With ωB97X-D3(BJ), we obtain for the transition state for the insertion reaction SiCl(CH$_{3}$)$_{3}$ + GeH$_{2}$ → CH$_{3}$GeH$_{2}$SiCl(CH$_{3}$)CH$_{3}$ in the gas phase (via the spin-singlet route) an imaginary frequency magnitude of 276 cm⁻¹ and a net charge of the first reactant fragment from Hirshfeld population analysis of 0.00 e.
With GGA-PBEsol, we obtain for the band of the bend of IrH bonded to 9 Ir (the higher in wavenumber of 2 such; one mode per cell) at the reacting site before the step Et* + H* → C2H6 (earlier: C2H6 dissociates at a bond to H) on pristine Ir(111) (1.0 nm² surface cell) (remark: not checked against measurements) an IR band intensity per simulation cell (electric field along the surface normal) of 0.1 km/mol.
Calculations on an O atom (bonded to 4 In at 2.14 to 2.21 Å) in amorphous In-Ga-Zn oxide (In:Ga:Zn = 2:1:1) (defect-free, quenched sample 8) with r²SCAN (remark: such values missed their lab check; a learned potential made the glass) yield a ¹⁷O NMR quadrupolar coupling parameter C_Q of 1.29 MHz and an asymmetry parameter η of the electric field gradient tensor of 0.67.
Calculations on Si (No. 194) (hexagonal-diamond structure, in shear on (0001) along [1-100], other stresses relaxed) with r²SCAN yield a change in volume when sheared to 1.4% strain of 0.0 %, a change in volume when sheared to 3.5% strain of 0.0 %, a change in volume when sheared to 7% strain of -0.1 %, a change in volume when sheared to 10.5% strain of -0.3 %, a change in volume when sheared to 14% strain of -0.6 % and a change in volume when sheared to 17.5% strain of -0.9 %.
Calculations on the reaction Zr(hfac)2* + F* + Hhfac(g) → Zr(hfac)3* + HF(g) at a top Zr atom (originally bonded to 6 F; already out on the surface, 6.4 Å from its lattice site) on fluorinated m-ZrO$_{2}$($\bar{1}$11) with 18.0 F/nm² (rebuilt surface geometry, in-plane cell area 1.33 nm²) with RPBE//r2SCAN+rVV10 (remark: not checked against measurements; crowded by its periodic images; the surface has many rebuilt forms, and lower ones may exist; the surface is metastable, as it has a lower form) yield a reaction energy of the ligand's uptake of 1.26 eV.
Calculations on the gas-phase oxidative addition NbCp(CO)3 + CH3CH2I → Nb(C2H5)CpI(CO)3 with ωB97X-D3(BJ) yield a Hirshfeld partial charge on Nb in the reaction product of 0.39 e.
Calculations on a Ga vacancy with 3 extra H atoms near the Al$_{2}$O$_{3}$/GaN(0001) interface (3.4 Å deep in GaN, interface 1, Ga-face (0001) GaN/Al$_{2}$O$_{3}$) with r²SCAN (remark: one site in one model; the defect moves or rebonds away from this site; includes a wider rearrangement of the stack; not checked against measurements) yield a passivation energy referenced to molecular H$_{2}$ (negative = exothermic, E$_{F}$ at mid-gap of GaN) of -6.66 eV.
With r2SCAN+rVV10, we obtain for the etch step *TiCl + HCl(g) → *TiCl-Cl + H (on 1 O) (HCl splitting its H-Cl bond; once the site has reacted with 1 HCl) on adsorbate-free, TiO$_{2}$-terminated (001) slab of tetragonal SrTiO$_{3}$ (1.21 nm² supercell) (remark: not checked against measurements; a higher saddle may lie on the way; other bonds change too; the product isn't quite the equation's; the saddle covers only a later part of the step; the saddle covers only part of the step; the saddle may be that of another motion) a reverse activation energy of 1.23 eV.
With HSE06 ΔSCF on r2SCAN geometries, we obtain for an O atom (neighbours In at 2.06 Å (which has 6 O), In at 2.13 Å (5 O), Zn at 2.14 Å (5 O), In at 2.37 Å (4 O); 3.51 Å from the defect) at an O vacancy holding one H (charge -1; as H on metal; the missing O was bonded to 2 In, 1 Ga and 1 Zn; nearest metals Ga at 1.6 Å, In at 2.1 Å, In at 2.2 Å, Zn at 2.9 Å and Zn at 3.0 Å) in non-crystalline In–Ga–Zn oxide with [In]:[Ga]:[Zn] = 3:2:1 (remark: not checked against measurements; a learned potential made the glass; it may ionize in a larger cell; metals trap two of the electrons, and in HSE06 such forms are almost never as stable as charge +1; without the cell's charged background, about 0.2 eV higher per unit of positive charge) a ΔBE(O 1s) relative to the O mean in the defect-free film of -0.81 eV.
With r²SCAN, we obtain for an O atom (bonded to 4 In; to 3 In without the defect; 3.40 Å from the defect) at an O vacancy with one H 3.8 Å away (charge -1; as H on metal; the missing O was bonded to 3 In; the metals nearest to the vacant site are In at 1.8 Å, In at 1.9 Å, In at 2.2 Å, In at 3.5 Å and In at 3.5 Å) in amorphous In2O3 (remark: such values missed their lab check; a learned potential made the glass; it may ionize in a larger cell; metals trap two of the electrons, and in HSE06 such forms are almost never as stable as charge +1) a ¹⁷O NMR quadrupolar coupling parameter C_Q of -2.76 MHz and an asymmetry parameter η of the electric field gradient tensor of 0.85.
With RPBE, we obtain for a near-interface Si dangling bond backbonded to 2 Si + 1 O, SiO$_{2}$ on Si(001), model 3 (0.7 Å into the Si from interface 2, total charge 0, reaction: Si-H + HF → Si-F + H2) (remark: one path at one site in one model; an end point may not be fully relaxed; the path dips below its end; the products have a lower arrangement; not checked against measurements) a reverse activation energy of 1.28 eV and a reaction energy of -0.09 eV.
Calculations on the reaction SiH3CH3* → SiH2CH3* + H* on Ni/Si-terminated NiSi(111) precovered with 1.9 Me-amd per nm² (1.54 nm² cell, Me-amd: N,N'-dimethylacetamidinate) with RPBE//rev-vdW-DF2 (remark: the layer rearranges into a higher form than its reference, and a lower one may exist; the search may have missed a lower arrangement of the layer) yield an E$_{a}$ of the reverse step, with the products adsorbed apart as the reference of 1.49 eV.
Calculations on an O atom (bonded to 1 In and 2 Zn; 3.74 Å from the defect) at an O vacancy with one H 3.6 Å away (charge -1; as H on metal; the missing O was bonded to 1 In, 2 Ga and 1 Zn; the metals nearest to the vacant site are Ga at 1.3 Å, In at 1.7 Å, Zn at 2.7 Å, Ga at 3.1 Å and Zn at 3.3 Å) in non-crystalline In–Ga–Zn oxide with [In]:[Ga]:[Zn] = 2:1:3 with HSE06 on r2SCAN geometries (remark: such values missed their lab check; a learned potential made the glass; metals trap two of the electrons, and in HSE06 such forms are almost never as stable as charge +1) yield a ¹⁷O NMR quadrupolar coupling parameter C_Q of 4.88 MHz.
Calculations on an ordered monolayer of the phosphonic acid C11H25O4P (R-PO(OH)2 → RPO3H* + ½ H2, R = 11-hydroxyundecyl) on bare Ni(111) (3.21 molecules per nm², 1 per cell) with rev-vdW-DF2 (remark: this kind of calculation missed its lab check) yield a monolayer thickness d between the uppermost atoms of the uncoated substrate and of the molecules, neglecting H of 11.2 Å.
With r2SCAN+rVV10, we obtain for a rearranged form of α-cristobalite SiO2(101) with NH2, after replacing 4.9 NH2 per nm² by F (1.63 nm² cell) (remark: a rebuilt layer, which a real surface needn't reach; the surface is metastable, as it has a lower form) an average Bader charge on added F atoms coordinated to 1 Si of -0.86 e and a d_F-Si (avg.), added F bound to 1 Si of 1.567 Å.
With HISS, we obtain for the point defect Al$_{As}$ in zincblende AlAs (μ$_{tot}$(q = +1) = 3 μB, μ$_{tot}$(q = 0) = 2 μB) (remark: this method missed its lab check) a (0/+) CTL above the VBM of 0.94 eV and a (0/+) CTL below the CBM of 1.43 eV.
Calculations on an O atom (bonded to 2 In and 2 Zn; 2.91 Å from the defect) at interstitial H (charge -1; as H on metal; nearest metals In at 1.8 Å, Zn at 2.7 Å, In at 2.8 Å, Zn at 2.9 Å and Zn at 2.9 Å) in amorphous In-Zn-O with In:Zn = 1:5 with LAK on r2SCAN geometries (remark: such values missed their lab check; a learned potential made the glass; usually not the lowest form at this charge; includes a lasting rearrangement of the glass) yield a ¹⁷O NMR quadrupolar coupling parameter C_Q of -2.91 MHz.
Calculations on Mg on Zr's site next to a vacancy of O in monoclinic ZrO2 (P21/c) (charge -1, spin 1/2, on the O site with 3 Zr at a mean 2.09 Å, about C1 symmetry, nucleus: Zr with 6 O at 2.04 to 2.26 Å, with the most spin) with PBEsol on HSE06 geometries (remark: hardly checked against measurements for such a metal; the orbital term is left out, and may be large; the isotropic part lacks core polarization) yield a ⁹¹Zr dipolar hyperfine term T (A∥ = a$_{iso}$ + 2T) of -15.4 MHz.
Calculations on the reaction O-H* + ZrCl4 → O-ZrCl3* + HCl (first ligand exchange) on m-HfO$_{2}$($\bar{1}$11) surface with mixed hydroxylation, 2.3 bridging and 2.3 terminal OH per nm² (1.31 nm² supercell) with ωB97M-V//r2SCAN+rVV10 (remark: r2SCAN+rVV10 missed its lab check on barriers; a lower path may exist; other bonds change too) yield an activation energy with respect to the adsorbed reactant of 1.28 eV and an overall activation energy, largest rise from any state to a later one, with desorption included of 1.28 eV.
Calculations on dissociative electron attachment to gas-phase Cr(CO)$_{4}$(OH$_{2}$) producing Cr(CO)$_{4}$⁻ and H$_{2}$O with r2SCAN-D4//ωB97X-D3(BJ) (remark: not checked against measurements) yield a thermochemical reaction threshold ΔE(0 K) of -0.92 eV.
With transition-state theory with Eckart tunneling on PW6B95-D3(BJ)//ωB97X-D3(BJ), we obtain for the gas-phase elimination of N,N'-dimethylacetamidine from Ir(Me-amd)(CO)$_{2}$ + HCOOH, forming Ir(HCOO)(CO)$_{2}$ (HMe-amd: N,N'-dimethylacetamidine, Me-amd: N,N'-dimethylacetamidinate) (remark: the same calculation in ωB97M-V missed its lab check on rates) a log₁₀ of the rate coefficient in cm³ molecule⁻¹ s⁻¹ at 100 °C in the high-pressure limit of -20.5, a log₁₀ of the rate coefficient in cm³ molecule⁻¹ s⁻¹ at 200 °C in the high-pressure limit of -19.5, a log₁₀ of the rate coefficient in cm³ molecule⁻¹ s⁻¹ at 300 °C in the high-pressure limit of -18.8 and a log₁₀ of the rate coefficient in cm³ molecule⁻¹ s⁻¹ at 400 °C in the high-pressure limit of -18.2.
With LAK on r2SCAN geometries, we obtain for an O atom (bonded to 3 Ga; 3.78 Å from the defect) at an O vacancy holding one H (charge -1; as H on metal; the missing O was bonded to 1 In and 2 Ga; nearest metals Ga at 1.8 Å, Ga at 2.0 Å, In at 2.5 Å, Zn at 3.3 Å and Ga at 3.4 Å) in non-crystalline In–Ga–Zn oxide with [In]:[Ga]:[Zn] = 1:4:1 (remark: such values missed their lab check; a learned potential made the glass; it may ionize in a larger cell; metals trap two of the electrons, and in HSE06 such forms are almost never as stable as charge +1) a ¹⁷O NMR quadrupolar coupling parameter C_Q of 4.68 MHz.
With ωB97M-V/SMD//B3LYP-D4, we obtain for the third saddle point along the aqueous F⁻-mediated Si-N bond breaking of Si(NH$_{2}$)$_{2}$(OH)-NHSiH$_{3}$ (cluster model for silicon nitride) (1 further explicit water, etchant at 1 mol/L, associative path; at this point: Si-N breaks and H transfer) a Wiberg bond index (WBI) for the Si-N bond to the departing group of 0.21, an intrinsic atomic orbital partial charge on the central silicon atom of 1.82 e and an IAO partial charge of the leaving nitrogen atom of -0.99 e.
Calculations on a C atom (in a molecule with no bond to the surface; bonded to 3 H and Si; one of 3 alike) of intact adsorbed SiMe3(OMe) on hydroxylated α-Al$_{2}$O$_{3}$(0001) slab carrying 15.3 bridging OH groups per square nanometer of surface (surface coverage 0.73 nm⁻²) with r2SCAN ΔSCF on r2SCAN+rVV10 geometries (remark: not checked against measurements) yield a C 1s core-level shift referenced to C with 3 H neighbours and one Si neighbour in SiMe3(OMe) vapour of -0.80 eV, an initial-state part of the C 1s shift (relative to C bonded to 3 H and Si in gaseous SiMe3(OMe)) of 0.04 eV and a final-state (screening) part of the C 1s shift (relative to C bonded to 3 H and Si in gaseous SiMe3(OMe)) of -0.84 eV.